Simulation summary

[r2SCAN] Mg6Al2ScGaO12 in Pm: electron band mass = 0.39 m_0
[GFN1-xTB (tight binding)] Zr2SnPtS8 in C2/m (remark: doubtful: it relaxed to a cell whose proportions differ from the given one's by over 8%): electron band mass = 0.79 m_0
[LDA] ordered Sn0.5Ge0.5S2 in I41/a, no. 88: electron band mass = 0.18 m_0
[revTPSS] 3R-WS2 in R3m, sheet, 2 layers: electron band mass = 0.30 m_0
[WC] cubic GaP: electron band mass = 0.31 m_0 [measured: electron mass = 0.25 m_e (n-type, cyclotron mass, B along [100], pulsed-field cyclotron resonance)]
[PBEsol] LaVN2F2 in Imma, no. 74: electron band mass = 1.74 m_0
[PBEsol] ordered Sn0.5Ge0.25Si0.25O2 in C2, no. 5: electron band mass = 0.57 m_0
[LDA] Sb2SSeI2 in Pmc21, no. 26: electron band mass = 0.30 m_0
[PBEsol] BaScAlB2O7 in R3, no. 146: electron band mass = 0.57 m_0
[r2SCAN+D3(BJ)] 2H-PbI2 in P-3m1: electron band mass = 0.35 m_0
[LAK] BiSb3Sn4O14 in R-3m, no. 166: electron band mass = 0.41 m_0
[rev-vdW-DF2] ordered Al0.5In0.5N in R3m, no. 160: electron band mass = 0.14 m_0